single tungsten adatom on Mo(110) whose surface layer is a quarter Co | transition-state theory on RPBE with PBEsol's prefactor (remark: not checked against measurements; the added element's arrangement is assumed; the prefactor is assumed, and may be tenfold off) | Γ_ex per path for adatom exchange with a surface atom at 25 °C: 3.7e-07 s⁻¹ | Γ_ex per path for adatom exchange with a surface atom at 100 °C: 0.0023 s⁻¹ | Γ_ex per path for adatom exchange with a surface atom at 250 °C: 46 s⁻¹ | Γ_ex per path for adatom exchange with a surface atom at 400 °C: 11000 s⁻¹